| Formula | Symmetry | System | Method | Result |
|---|---|---|---|---|
| TlAlSiTe₄ | I222 | element: Tl | PET-MAD, harmonic (on a structure that the potential relaxed and DFT didn't) | minimum optical mode frequency at Γ from a machine-learning force field (MLFF, imaginary modes negative) 16 cm-1; MLIP highest zone-center phonon frequency without the non-analytical correction 375 cm-1; lowest phonon frequency at cell-doubling wavevectors from a machine-learning potential (negative if imaginary) 18 cm-1; wavenumber of the largest imaginary mode from a machine-learned force field (written as negative, 0 if absent) 0 cm-1; MLIP maximum phonon frequency 384 cm-1; mean phonon frequency ⟨ω⟩ (MLIP) 142 cm-1 |
| MgZn | Pm3̄m | - | a learned potential, harmonic, on a structure that the potential relaxed and DFT didn't | minimum optical mode frequency at Γ from a machine-learning force field (MLFF, imaginary modes negative) 204 cm-1; MLIP highest zone-center phonon frequency without the non-analytical correction 204 cm-1; lowest phonon frequency at cell-doubling wavevectors from a machine-learning potential (negative if imaginary) -18 cm-1; wavenumber of the largest imaginary mode from a machine-learned force field (written as negative, 0 if absent) -18 cm-1; MLIP maximum phonon frequency 249 cm-1 |
| Ho2Ni2BeB6 | Cmmm | element: Be | a learned potential, harmonic, on a structure that the potential relaxed and DFT didn't | minimum optical mode frequency at Γ from a machine-learning force field (MLFF, imaginary modes negative) 128 cm-1; MLIP highest zone-center phonon frequency without the non-analytical correction 950 cm-1; lowest phonon frequency at cell-doubling wavevectors from a machine-learning potential (negative if imaginary) 95 cm-1; wavenumber of the largest imaginary mode from a machine-learned force field (written as negative, 0 if absent) 0 cm-1; MLIP maximum phonon frequency 965 cm-1; mean phonon frequency ⟨ω⟩ (MLIP) 422 cm-1 |
| ZnAl₂GeN₄ | Pmn2₁ | element: Ge | a learned potential, harmonic, on a structure that the potential relaxed and DFT didn't | minimum optical mode frequency at Γ from a machine-learning force field (MLFF, imaginary modes negative) 144 cm-1; MLIP highest zone-center phonon frequency without the non-analytical correction 810 cm-1; lowest phonon frequency at cell-doubling wavevectors from a machine-learning potential (negative if imaginary) 119 cm-1; wavenumber of the largest imaginary mode from a machine-learned force field (written as negative, 0 if absent) 0 cm-1; MLIP maximum phonon frequency 907 cm-1; mean phonon frequency ⟨ω⟩ (MLIP) 482 cm-1 |
| LuPt₂In | Fm3̄m | - | a learned potential, harmonic, on a structure that the potential relaxed and DFT didn't | minimum optical mode frequency at Γ from a machine-learning force field (MLFF, imaginary modes negative) 68 cm-1; MLIP highest zone-center phonon frequency without the non-analytical correction 148 cm-1; lowest phonon frequency at cell-doubling wavevectors from a machine-learning potential (negative if imaginary) 23 cm-1; wavenumber of the largest imaginary mode from a machine-learned force field (written as negative, 0 if absent) -21 cm-1; MLIP maximum phonon frequency 164 cm-1 |
| NaCoPt₂Si₂ | Cmmm | - | a learned potential, harmonic, on a structure that the potential relaxed and DFT didn't | minimum optical mode frequency at Γ from a machine-learning force field (MLFF, imaginary modes negative) 69 cm-1; MLIP highest zone-center phonon frequency without the non-analytical correction 432 cm-1; lowest phonon frequency at cell-doubling wavevectors from a machine-learning potential (negative if imaginary) -101 cm-1; wavenumber of the largest imaginary mode from a machine-learned force field (written as negative, 0 if absent) -101 cm-1; MLIP maximum phonon frequency 466 cm-1 |
| LiWSbO₆ | P4₂nm | - | a learned potential, harmonic, on a structure that the potential relaxed and DFT didn't | minimum optical mode frequency at Γ from a machine-learning force field (MLFF, imaginary modes negative) 57 cm-1; MLIP highest zone-center phonon frequency without the non-analytical correction 941 cm-1; lowest phonon frequency at cell-doubling wavevectors from a machine-learning potential (negative if imaginary) 39 cm-1; wavenumber of the largest imaginary mode from a machine-learned force field (written as negative, 0 if absent) 0 cm-1; MLIP maximum phonon frequency 954 cm-1; mean phonon frequency ⟨ω⟩ (MLIP) 405 cm-1 |
| NbBi₄ | P4/mcc | - | a learned potential, harmonic, on a structure that the potential relaxed and DFT didn't | minimum optical mode frequency at Γ from a machine-learning force field (MLFF, imaginary modes negative) 41 cm-1; MLIP highest zone-center phonon frequency without the non-analytical correction 210 cm-1; lowest phonon frequency at cell-doubling wavevectors from a machine-learning potential (negative if imaginary) 21 cm-1; wavenumber of the largest imaginary mode from a machine-learned force field (written as negative, 0 if absent) 0 cm-1; MLIP maximum phonon frequency 214 cm-1; mean phonon frequency ⟨ω⟩ (MLIP) 86 cm-1 |
| Ca₂BeGe₂O₇ | P4̄2₁m | - | a learned potential, harmonic, on a structure that the potential relaxed and DFT didn't | minimum optical mode frequency at Γ from a machine-learning force field (MLFF, imaginary modes negative) 78 cm-1; MLIP highest zone-center phonon frequency without the non-analytical correction 911 cm-1; lowest phonon frequency at cell-doubling wavevectors from a machine-learning potential (negative if imaginary) 35 cm-1; wavenumber of the largest imaginary mode from a machine-learned force field (written as negative, 0 if absent) -18 cm-1; MLIP maximum phonon frequency 920 cm-1 |
| Ti₃RhH₄ | P4/mmm | - | a learned potential, harmonic, on a structure that the potential relaxed and DFT didn't | minimum optical mode frequency at Γ from a machine-learning force field (MLFF, imaginary modes negative) 129 cm-1; MLIP highest zone-center phonon frequency without the non-analytical correction 1393 cm-1; lowest phonon frequency at cell-doubling wavevectors from a machine-learning potential (negative if imaginary) 57 cm-1; wavenumber of the largest imaginary mode from a machine-learned force field (written as negative, 0 if absent) 0 cm-1; MLIP maximum phonon frequency 1416 cm-1; mean phonon frequency ⟨ω⟩ (MLIP) 747 cm-1 |
| Li₂MgAu₃ | P4/mmm | element: Au | a learned potential, harmonic, on a structure that the potential relaxed and DFT didn't | minimum optical mode frequency at Γ from a machine-learning force field (MLFF, imaginary modes negative) 62 cm-1; MLIP highest zone-center phonon frequency without the non-analytical correction 409 cm-1; lowest phonon frequency at cell-doubling wavevectors from a machine-learning potential (negative if imaginary) 33 cm-1; wavenumber of the largest imaginary mode from a machine-learned force field (written as negative, 0 if absent) 0 cm-1; MLIP maximum phonon frequency 412 cm-1; mean phonon frequency ⟨ω⟩ (MLIP) 197 cm-1 |
| beryllium diboride | Fmm2 | - | PET-MAD, harmonic (on a structure that the potential relaxed and DFT didn't) | minimum optical mode frequency at Γ from a machine-learning force field (MLFF, imaginary modes negative) 476 cm-1; MLIP highest zone-center phonon frequency without the non-analytical correction 954 cm-1; lowest phonon frequency at cell-doubling wavevectors from a machine-learning potential (negative if imaginary) -136 cm-1; wavenumber of the largest imaginary mode from a machine-learned force field (written as negative, 0 if absent) -136 cm-1 |
| lithium fluoroborate | Pnma | - | a learned potential, harmonic, on a structure that the potential relaxed and DFT didn't | minimum optical mode frequency at Γ from a machine-learning force field (MLFF, imaginary modes negative) -111 cm-1; MLIP highest zone-center phonon frequency without the non-analytical correction 1183 cm-1; lowest phonon frequency at cell-doubling wavevectors from a machine-learning potential (negative if imaginary) -109 cm-1; wavenumber of the largest imaginary mode from a machine-learned force field (written as negative, 0 if absent) -111 cm-1; MLIP maximum phonon frequency 1216 cm-1 |
| CsCaInTe3 | Cmcm | element: Cs | a learned potential, harmonic, on a structure that the potential relaxed and DFT didn't | minimum optical mode frequency at Γ from a machine-learning force field (MLFF, imaginary modes negative) 20 cm-1; MLIP highest zone-center phonon frequency without the non-analytical correction 210 cm-1; lowest phonon frequency at cell-doubling wavevectors from a machine-learning potential (negative if imaginary) 4 cm-1; wavenumber of the largest imaginary mode from a machine-learned force field (written as negative, 0 if absent) 0 cm-1; MLIP maximum phonon frequency 216 cm-1; mean phonon frequency ⟨ω⟩ (MLIP) 101 cm-1 |
| Na₂NiCl₆ | P2₁/c | element: Na | a learned potential, harmonic, on a structure that the potential relaxed and DFT didn't | minimum optical mode frequency at Γ from a machine-learning force field (MLFF, imaginary modes negative) 48 cm-1; MLIP highest zone-center phonon frequency without the non-analytical correction 386 cm-1; lowest phonon frequency at cell-doubling wavevectors from a machine-learning potential (negative if imaginary) 34 cm-1; wavenumber of the largest imaginary mode from a machine-learned force field (written as negative, 0 if absent) 0 cm-1; MLIP maximum phonon frequency 392 cm-1; mean phonon frequency ⟨ω⟩ (MLIP) 180 cm-1 |
| Y₂ZrH₈ | R3̄m | - | a learned potential, harmonic, on a structure that the potential relaxed and DFT didn't | minimum optical mode frequency at Γ from a machine-learning force field (MLFF, imaginary modes negative) 99 cm-1; MLIP highest zone-center phonon frequency without the non-analytical correction 1522 cm-1; lowest phonon frequency at cell-doubling wavevectors from a machine-learning potential (negative if imaginary) 55 cm-1; wavenumber of the largest imaginary mode from a machine-learned force field (written as negative, 0 if absent) 0 cm-1; MLIP maximum phonon frequency 1601 cm-1; mean phonon frequency ⟨ω⟩ (MLIP) 829 cm-1 |
| Li8SrSi | R-3m | element: Sr | PET-MAD, harmonic (on a structure that the potential relaxed and DFT didn't) | minimum optical mode frequency at Γ from a machine-learning force field (MLFF, imaginary modes negative) 20 cm-1; MLIP highest zone-center phonon frequency without the non-analytical correction 436 cm-1; lowest phonon frequency at cell-doubling wavevectors from a machine-learning potential (negative if imaginary) 14 cm-1; wavenumber of the largest imaginary mode from a machine-learned force field (written as negative, 0 if absent) 0 cm-1; MLIP maximum phonon frequency 460 cm-1; mean phonon frequency ⟨ω⟩ (MLIP) 239 cm-1 |
| Pd2AgH2 | I4/mmm | element: H | PET-OMAD, harmonic (on a structure that the potential relaxed and DFT didn't) | minimum optical mode frequency at Γ from a machine-learning force field (MLFF, imaginary modes negative) 88 cm-1; MLIP highest zone-center phonon frequency without the non-analytical correction 553 cm-1; lowest phonon frequency at cell-doubling wavevectors from a machine-learning potential (negative if imaginary) 48 cm-1; wavenumber of the largest imaginary mode from a machine-learned force field (written as negative, 0 if absent) 0 cm-1; MLIP maximum phonon frequency 737 cm-1; mean phonon frequency ⟨ω⟩ (MLIP) 279 cm-1 |
| LiTa₃Au₂H₄ | P4/mmm | element: H | a learned potential, harmonic, on a structure that the potential relaxed and DFT didn't | minimum optical mode frequency at Γ from a machine-learning force field (MLFF, imaginary modes negative) 50 cm-1; MLIP highest zone-center phonon frequency without the non-analytical correction 1373 cm-1; lowest phonon frequency at cell-doubling wavevectors from a machine-learning potential (negative if imaginary) 30 cm-1; wavenumber of the largest imaginary mode from a machine-learned force field (written as negative, 0 if absent) 0 cm-1; MLIP maximum phonon frequency 1416 cm-1; mean phonon frequency ⟨ω⟩ (MLIP) 603 cm-1 |
| Na₃Li₄Cu₁₀ | P4/mmm | element: Na | a learned potential, harmonic, on a structure that the potential relaxed and DFT didn't | minimum optical mode frequency at Γ from a machine-learning force field (MLFF, imaginary modes negative) 24 cm-1; MLIP highest zone-center phonon frequency without the non-analytical correction 456 cm-1; lowest phonon frequency at cell-doubling wavevectors from a machine-learning potential (negative if imaginary) 6 cm-1; wavenumber of the largest imaginary mode from a machine-learned force field (written as negative, 0 if absent) 0 cm-1; MLIP maximum phonon frequency 456 cm-1; mean phonon frequency ⟨ω⟩ (MLIP) 178 cm-1 |
| NaPdH | P4/mmm | - | PET-OMAD, harmonic (on a structure that the potential relaxed and DFT didn't) | minimum optical mode frequency at Γ from a machine-learning force field (MLFF, imaginary modes negative) 169 cm-1; MLIP highest zone-center phonon frequency without the non-analytical correction 1691 cm-1; lowest phonon frequency at cell-doubling wavevectors from a machine-learning potential (negative if imaginary) 34 cm-1; wavenumber of the largest imaginary mode from a machine-learned force field (written as negative, 0 if absent) 0 cm-1; MLIP maximum phonon frequency 1927 cm-1; mean phonon frequency ⟨ω⟩ (MLIP) 405 cm-1 |
| Cs₄RbVO₄ | I4₁/a | element: Rb | a learned potential, harmonic, on a structure that the potential relaxed and DFT didn't | minimum optical mode frequency at Γ from a machine-learning force field (MLFF, imaginary modes negative) 17 cm-1; MLIP highest zone-center phonon frequency without the non-analytical correction 817 cm-1; lowest phonon frequency at cell-doubling wavevectors from a machine-learning potential (negative if imaginary) -10 cm-1; wavenumber of the largest imaginary mode from a machine-learned force field (written as negative, 0 if absent) -10 cm-1; MLIP maximum phonon frequency 817 cm-1 |
| LiCa₃SbO₆ | R3̄c | element: Sb | a learned potential, harmonic, on a structure that the potential relaxed and DFT didn't | minimum optical mode frequency at Γ from a machine-learning force field (MLFF, imaginary modes negative) 122 cm-1; MLIP highest zone-center phonon frequency without the non-analytical correction 733 cm-1; lowest phonon frequency at cell-doubling wavevectors from a machine-learning potential (negative if imaginary) 42 cm-1; wavenumber of the largest imaginary mode from a machine-learned force field (written as negative, 0 if absent) 0 cm-1; MLIP maximum phonon frequency 762 cm-1; mean phonon frequency ⟨ω⟩ (MLIP) 335 cm-1 |
| BaRu4Sn2 | I4/mcm | element: Sn | PET-MAD, harmonic, on a structure that the potential relaxed and DFT didn't | minimum optical mode frequency at Γ from a machine-learning force field (MLFF, imaginary modes negative) 58 cm-1; MLIP highest zone-center phonon frequency without the non-analytical correction 247 cm-1; lowest phonon frequency at cell-doubling wavevectors from a machine-learning potential (negative if imaginary) 37 cm-1; wavenumber of the largest imaginary mode from a machine-learned force field (written as negative, 0 if absent) 0 cm-1; MLIP maximum phonon frequency 259 cm-1; mean phonon frequency ⟨ω⟩ (MLIP) 132 cm-1 |